Crystal & Symmetry & System & Method & Remark & Highest stable charge [e] & Lowest stable charge [e] \\
\hline
GaInZnO$_4$ & R3m & Hf$_{\mathrm{In}}$ & r²SCAN with HSE06 band edges & a further charge may be stable; this method missed its lab check & 1 & 0.00 \\